According to r²SCAN+rVV10, a surface O atom (bonded to Ru, and to Si of the adsorbate; 0.8 Å above the adsorbate-free surface's top heavy atom) beside reacted SiHCl3 (split into Cl2Si (on O and Ru), H (on Ru) and Cl (on Ru)) on (2×2)-O_hcp/Ru(0001) at θ_O = 0.25 (coverage 0.99 per nm²) (remark: other products may be lower) has a bond length O-Ru of 2.04 Å and a bond length O-Si (to the adsorbate) of 1.61 Å.